Calculated properties

α-quartz silicon dioxide, Cu interstitial defect, charge 0, spin 1/2, about C2 symmetry, nucleus: Cu with 2 O at 2.15 to 2.16 Å and 1 Si at 2.33 Å, part of the defect and with the most spin | PBEsol on HSE06 geometries (remark: transition-metal guests' couplings missed their lab check; this charge is never the stable one; much of the isotropic part may be the PAW potential's error; the orbital term is left out, and may be large) | isotropic ⁶³Cu hyperfine coupling a 4013 MHz
F interstitial segregant at the (114)[1-10] symmetrical tilt grain boundary in C11b-type WSi2, most stable site, solute coverage of 1 atom per 0.82 nm² | r2SCAN | shortest F-Si distance from the solute 1.64 Å | Bader charge of the F solute -0.95 e | Voronoi volume of the F solute 12.1 Å³
Ir(111), with a quarter layer of O in fcc hollows (2×2), C atom (bonded to H and 2 C, and to Ir of the surface) of intact adsorbed hexafluoroacetylacetone (enol), coverage 0.98 per nm² | PBEsol ΔSCF on r2SCAN+rVV10 geometries (remark: not checked against measurements; a bond of the surface opens) | core-level C 1s binding-energy shift (relative to C bonded to H and 2 C in gaseous Hhfac, after adding the adsorbate-free surface's work function) -1.93 eV
the intrinsic stacking fault on (111) in a random zinc-blende In0.5Al0.5P alloy, without segregation | PBEsol on r2SCAN geometries (remark: the same calculation in r2SCAN missed its lab check) | fault energy 11.9 mJ/m²
Ti2ReB2 (space group P4/mbm, tetragonal), cell and coordinates from the r²SCAN meta-GGA | r2SCAN | mean Fermi velocity 5.84 ×10⁵ m/s
underdense amorphous InGaZnO4 of density 5.53 g/cm³, Ga atom (bonded to 4 O; 2.27 Å from the defect) at interstitial H (charge +1; as a hydroxyl; nearest metals Ga at 2.3 Å, Ga at 2.3 Å, Zn at 2.5 Å, In at 2.9 Å and In at 3.0 Å) | r2SCAN (remark: not checked against measurements; a learned potential made the glass; includes a lasting rearrangement of the glass; without the cell's charged background, about 0.2 eV higher per unit of positive charge; with the core hole its sign may differ) | initial-state Ga 1s binding-energy shift (relative to its element's mean in the defect-free film) 0.17 eV | initial-state Ga 1s binding-energy shift (relative to the same atom without the defect) 0.07 eV
KTaO3 perovskite, (001)-oriented film under -2% biaxial strain, space group P4mm, pseudocubic setting with a ≤ b | LDA (remark: the same calculation in PBEsol on the r2SCAN+rVV10 structure missed its lab check) | optical permittivity along a 5.34 | optical permittivity along b 5.34 | optical permittivity along c 5.01
dissociation of adsorbed AlH2Cl into adsorbed AlHCl and H on the Al/Ni-terminated NiAl(110) surface | harmonic transition-state theory on RPBE//rev-vdW-DF2 | log10 of the backward rate constant in s⁻¹ (300 °C, per site at unit coverages) 10.3 | log10 of the reaction probability per collision from the gas (300 °C) 0.0
overlayer of atomic nitrogen on the Sc/Si-terminated (010) surface of ScSi (lattice parameters c < a < b), A = 1.16 nm² | optB88-vdW//rev-vdW-DF2 (remark: not checked against measurements) | mean formation energy per adsorbate (0.9 per nm², against N2(g)) -1.01 eV
monoclinic ZrO2 (space group P21/c), As on O's site, in its lowest form at each charge | HSE06 (remark: not checked against measurements) | lowest principal value of the elastic dipole (positive if it expands the crystal) (charge +1, Fermi level at the valence band top) 11.4 eV | middle principal value of the elastic dipole (positive if it expands the crystal) (charge +1, Fermi level at the valence band top) 14.0 eV | highest principal value of the elastic dipole (positive if it expands the crystal) (charge +1, Fermi level at the valence band top) 23.2 eV
clean Al0.25Ga0.75N (10-10), reaction NH3(g) → NH2* + H* (dissociative adsorption; NH2 goes to the Ga atom and H to the N atom) at two bonded surface atoms (bare Ga and bare N), surface supercell of 1.29 nm² | RPBE//r2SCAN+rVV10 (remark: not checked against measurements; one random arrangement of the alloy) | reaction energy (from the separated reactants to the product) -1.54 eV
non-crystalline In–Ga–Zn oxide with [In]:[Ga]:[Zn] = 2:1:2, Zn atom (bonded to 4 O; 3.49 Å from the defect) at an O vacancy holding two H (charge +2; as one H on metal and a hydroxyl; the missing O was bonded to 1 In, 1 Ga and 2 Zn; nearest metals Zn at 1.8 Å, Zn at 2.0 Å, Ga at 2.2 Å, In at 2.9 Å and Zn at 3.3 Å) | r2SCAN (remark: not checked against measurements; a learned potential made the glass; without the cell's charged background, about 0.2 eV higher per unit of positive charge; with the core hole its sign may differ) | initial-state Zn 1s binding-energy shift (relative to its element's mean in the defect-free film) 0.38 eV | initial-state Zn 1s binding-energy shift (relative to the same atom without the defect) 0.08 eV
gas-phase reaction AsH2(NiPr2) → AsH + HNiPr2 | transition-state theory on PBE0-D3(BJ) (remark: not checked against measurements; the products need a change of spin) | log10 of the high-pressure rate constant in s⁻¹ (200 °C) -5.1 | log10 of the high-pressure rate constant in s⁻¹ (300 °C) -1.9 | log10 of the high-pressure rate constant in s⁻¹ (400 °C) 0.4
non-crystalline Ga-Zn oxide of metal composition Ga:Zn = 5:1, Ga atom (neighbours O at 1.82, 1.89, 1.91 and 1.92 Å; nearest metal Ga at 3.11 Å; 1.91 Å from the defect) at an O vacancy (charge +2; the missing O was bonded to 4 Ga; nearest metals Ga at 1.9 Å, Ga at 2.1 Å, Ga at 2.2 Å, Ga at 2.4 Å and Ga at 3.6 Å) | r2SCAN (remark: not checked against measurements; a learned potential made the glass; without the cell's charged background, about 0.2 eV higher per unit of positive charge; with the core hole its sign may differ) | initial-state Ga 1s binding-energy shift (relative to its element's mean in the defect-free film) 0.57 eV | initial-state Ga 1s binding-energy shift (relative to the same atom without the defect) 0.72 eV
monolayer 2H-MoS2:V (free-standing), V on the Mo site with an adjacent vacancy of S | HSE06 (remark: may be a broken-symmetry spin state; such sites, shapes and spins missed their lab check) | net spin moment (charge +1) 0.0 μB | net spin moment (charge -2) 1 μB
reactant complex of the gas-phase abstraction Ir(EtCp)(cod) + OH → Ir(cyclo[CH2CH2CHCHCH2CHCHCH])(EtCp) + H2O, doublet; cod: 1,5-cyclooctadiene | PBE0-D3(BJ)//ωB97X-D3(BJ) (remark: not checked against measurements) | enthalpy at 298 K relative to the separated reactants -58.2 kJ/mol